Task: estimate the HSE06 hybrid DFT result for B11 CuTi (geometry optimized at the r²SCAN level).
Answer: average Fermi velocity 5.35 ×10⁵ m/s

Task: estimate the r2SCAN meta-GGA result for Heusler GaNbNi$_{2}$ (geometry optimized at the r²SCAN level) (remark: the lattice has imaginary phonons at 295 K in one or more functionals).
Answer: average Fermi velocity 3.97 ×10⁵ m/s

Q: What does r2SCAN meta-GGA give for Cd$_{3}$Y (Cmcm) (r²SCAN meta-GGA geometry, axes labelled b, a, c from longest to shortest)?
A: The average Fermi velocity is 6.98 ×10⁵ m/s.

Q: What does LAK give for InPtLi$_{2}$ (F-43m) (geometry optimized at the r²SCAN level)?
A: The average Fermi velocity is 10.3 ×10⁵ m/s.